Calculated properties

Crystal	Symmetry	Case	Functional	Remark	Result
gaseous nitric acid (HNO3)	-	O atom (bonded to H and N), molecule in vacuo	r²SCAN on r²SCAN+rVV10 geometries	-	Bader charge of O (ground state) -0.74 e; Bader charge of O (with the core hole, counting its charge) -0.60 e
gaseous phenol	-	O atom (bonded to H and C), molecule in vacuo	r²SCAN on r²SCAN+rVV10 geometries	-	Bader charge of O (ground state) -1.17 e; Bader charge of O (with the core hole, counting its charge) -0.86 e
bare CoSi2(111) slab whose topmost trilayer is Si–Co–Si	-	O atom (in OH; bonded to H, and to Si of the surface) of reacted HCOOH (split into OH (on Si) and CHO (on Co and Si)), adsorbed at a surface density of 0.91 × 10¹⁴ per cm²	r²SCAN on r²SCAN+rVV10 geometries	other products may be lower	Bader charge of O (ground state) -1.43 e; Bader charge of O (with the core hole, counting its charge) -0.91 e; adsorbate's gain of Bader electrons with the core hole (which overstates the charge transfer) 0.39
bare Ru(0001)	-	O atom (bonded to C; one of 3 alike) of intact adsorbed W(CO)6, coverage 0.99 per nm²	r²SCAN on r²SCAN+rVV10 geometries	at best metastable, as a reacted form is lower	Bader charge of O (ground state) -1.12 e; range of the initial-state O 1s shifts over the like atoms (highest less lowest) 0.32 eV
indium gallium zinc oxide	P2/m, No. 10	vacancy–Al complex (VIn–AlZn), Ga and Zn arranged in rows, -2 charge state, 6-fold oxygen-coordinated In site, bond lengths 2.15 to 2.21 Å	DFT-r2SCAN	-	Bader charge of O (one atom 1.2 Å from the defect's centre) -1.43 e; Bader charge of O (one atom 1.9 Å from the defect's centre) -1.44 e; Bader charge of O (mean over 2 atoms 2.8 Å from the defect's centre) -1.28 e; Bader charge of In (one atom 2.8 Å from the defect's centre) 1.94 e; Bader charge of O (mean over 2 atoms 3.1 Å from the defect's centre) -1.44 e; Bader charge of O (one atom 3.2 Å from the defect's centre) -1.28 e
amorphous Al2O3 with 7.2 OH groups/nm²	-	surface O atom (bonded to H and 2 Al; donating an H bond to O; 2.5 Å below the adsorbate-free surface's top heavy atom) beside intact adsorbed SiH2, adsorbed at a surface density of 0.90 × 10¹⁴ per cm²	r²SCAN on r²SCAN+rVV10 geometries	one small patch, and a learned potential made the glass; the surface is metastable, as it has a lower form; at best metastable, as a reacted form is lower; a bond of the surface opens	Bader charge of O (ground state) -1.59 e; Bader charge of O (with the core hole, counting its charge) -0.94 e
Si0.5Ge0.5(100)-(2×1) slab whose dimer atoms each carry one H	-	O atom (in O2; bonded to O, and to Si of the surface) of reacted O3 (split into O (on Si) and O2 (on Ge and Si)), adsorbed at a surface density of 0.82 × 10¹⁴ per cm²	r²SCAN on r²SCAN+rVV10 geometries	one random arrangement of the alloy; other products may be lower	Bader charge of O (ground state) -0.88 e
clean m-ZrO2(-111)	-	surface O atom (bonded to 2 Zr, and to Si of the adsorbate; 0.2 Å above the adsorbate-free surface's top heavy atom) beside reacted SiCl4 (split into Cl3Si (on O and Zr) and Cl (on Zr)), adsorbed at a surface density of 0.75 × 10¹⁴ per cm²	r²SCAN on r²SCAN+rVV10 geometries	other products may be lower	Bader charge of O (ground state) -1.52 e; Bader charge of O (with the core hole, counting its charge) -0.89 e